Computed values

## anatase TiO2 with 2 Zr for Ti in 8 formula units, one quasi-random cell, stress-free, space group P-1, the ideal anatase cell's axes a ≤ b
PBEsol on r2SCAN+rVV10 geometries results
remark: not checked against measurements
average titanium Born charge along a: 6.37 e
average Ti Born charge Z* parallel to b: 6.26 e
mean cc component of the Born effective charge tensor of Ti: 5.39 e
average zirconium Born charge along a: 5.89 e
average Zr Born charge Z* parallel to b: 6.09 e
mean cc component of the Born effective charge tensor of Zr: 5.68 e

## reaction EtCpH* → (EtCp)* + H* on Ni/Si-terminated NiSi(010) (axes b < a < c), EtCpH: 1-ethylcyclopentadiene
rev-vdW-DF2 results
remark: this method missed its lab check
activation barrier relative to the adsorbed reactant: 0.98 eV
transition-state energy referenced to the vapour-phase reactant: -1.46 eV

## amorphous In-Ga-Zn oxide (In:Ga:Zn = 4:2:3), O atom (neighbours Ga at 1.82 Å (which has 4 O), In at 2.06 Å (5 O), In at 2.15 Å (5 O)), defect-free, quenched sample 4, 1 eV broadening, energy scale calibrated to ZnO's measured peak
LAK with a full core hole on r2SCAN geometries results
remark: such values missed their lab check; a learned potential made the glass
onset energy of the oxygen K-edge NEXAFS spectrum at the 0.25 Mb level: 531.74 eV
centre of gravity of the oxygen K-edge X-ray absorption spectrum over 528–548 eV: 538.80 eV
position of the 1st of 5 absorption peaks at the O K edge: 533.2 eV
O K-edge XAS peak position (peak 2 of 5): 536.4 eV
O K-edge photoabsorption peak location (no. 3 of 5): 538.3 eV
E_peak (O K-edge XAS, peak 4 of 5): 541.9 eV

## gas-phase oxidative addition Ir(hfac)(CO) + SiH4 → IrH(SiH3)(hfac)(CO), hfac: hexafluoroacetylacetonate
r2SCAN-D4//ωB97X-D3(BJ) results
remark: the same calculation in ωB97M-V missed its lab check on transition metals' reaction enthalpies
ΔH of reaction at 298 K: -259.5 kJ/mol